An O atom (neighbours Ga at 1.86 Å (which has 4 O), Ga at 1.97 Å (5 O), In at 2.11 Å (6 O); 2.4 Å from the defect) at an O vacancy (charge 0; the missing O was bonded to 2 Ga and 1 Zn; nearest metals Zn at 1.5 Å, Ga at 1.6 Å, Ga at 2.3 Å, Ga at 2.5 Å and Ga at 3.4 Å) in amorphous In-Ga-Zn-O (In:Ga:Zn = 2:1:1) (spectral broadening 1 eV, measured ZnO peak used as the energy calibration standard) was studied in r2SCAN with half a core hole (remark: such values missed their lab check; a learned potential made the glass), where its onset of the O K-edge absorption (where the cross-section reaches 0.25 Mb) equals 531.52 eV, its centroid of the O K-edge absorption (over 528 to 548 eV) equals 539.17 eV, its peak energy of the O K-edge absorption (1st of 3 peaks) equals 534.6 eV, its peak energy of the O K-edge absorption (2nd of 3 peaks) equals 541.7 eV and its peak energy of the O K-edge absorption (3rd of 3 peaks) equals 545.3 eV.